Simulation summary

NaCl-type BaS, Cu$_\text{i}$ (q = 0) defect, 32-atom cell, S-rich / SevenNet-0+D3(BJ) (machine-learned potential) / E$_{form}$ 1.4 eV
In$_{2}$Ga$_{2}$AsN$_{3}$ [Fmm2, orthorhombic] / SevenNet-0 (machine-learned potential) / bulk modulus 85 GPa
Nb$_{2}$O$_{5}$ [Pmmn, orthorhombic] / SevenNet-0+D3(BJ) (machine-learned potential) / enthalpy of formation -2.5 eV atom⁻¹; vs measured: Nb2O5 (phase not stated): formation enthalpy -455.2 kcal/mol (298 K, combustion calorimetry)
Zr$_{3}$Cu$_{2}$Au$_{2}$Pb$_{2}$ [Amm2, orthorhombic] / optB88-vdW / N(E) within ~0.4 eV of E$_{F}$ 0.555 states/eV per atom
Ti$_{2}$AlN [Cmcm, orthorhombic], V$_\text{Al}$ (q = 0) defect, under -0.5% of biaxial strain in the (10-10) plane (on the ordered crystal's own axes), 32-atom cell, from the pure elements / r2SCAN+rVV10 (remark: doubtful: it includes the strain energy of another functional's geometry) / E$_{form}$ 3.4 eV
Mo$_{2}$SSe$_{2}$Te [P3m1, trigonal], under +1.6% of biaxial strain in the (0001) plane / r2SCAN+rVV10 / theoretical largest E$_{g}$ near the Fermi energy 0.208 eV / theoretical gap between the highest occupied and lowest unoccupied levels 0.208 eV
CO$_{2}$ (0001) [P3$_{1}$21, trigonal], 4.6 Å film / PBEsol / surface energy -0.8 J m⁻²
Ga$_{5}$AlAs$_{6}$ [R3, rhombohedral], Si$_\text{As}$ defect (site 3 of 4), 1 in 12 / PET-OMat-S (machine-learned potential) / substitution energy E$_{sub}$ 1.3 eV
LaYNb$_{2}$O$_{8}$ [C2, monoclinic], La$_\text{Nb}$ (q = 0) defect (site 2 of 2), 24-atom cell / PBE / M$_{tot}$ per cell 2 μB / highest spin magnetic moment among all atomic sites 0.401 μB
NbVC (11$\bar{2}$0) [P3m1, trigonal], 7.5 Å film / PBEsol / surface energy 3.3 J m⁻²
HfMoCO [P3m1, trigonal], Nb$_\text{Hf}$ defect, 25% Nb / PBE / N(E) within ~0.4 eV of E$_{F}$ 0.454 states/eV per atom
CuSnO$_{2}$ [P4mm, tetragonal], 2D sheet, 1 layer / PBE+U (remark: doubtful) / N(E) within ~0.2 eV of E$_{F}$ 0.240 states/eV per atom
MoSeTe [Pmn2$_{1}$, orthorhombic], 2D sheet, 1 layer / rVV10 (remark: doubtful) / electron affinity χ 4.9 eV
Ge$_{5}$SiN$_{8}$ [Pm, monoclinic], Sb$_\text{Ge}$ defect (site 1 of 5), 1 in 10 / PBE / unit-cell edge length a 8.201 Å / b 3.122 Å / c lattice constant 8.076 Å / mean dopant–neighbour distance over the 4 closest atoms 2.050 Å / change in cell volume per atom 3.612 %
Ca$_{3}$S$_{2}$Se (11$\bar{2}$0) [P$\bar{6}$m2, hexagonal], 6.0 Å film / r2SCAN+rVV10 / theoretical electronic band gap 2.1 eV
SnGe$_{3}$Se$_{4}$ [P2$_{1}$/m, monoclinic], 2D sheet, 1 layer / rev-vdW-DF2 / enthalpy of formation -0.2 eV atom⁻¹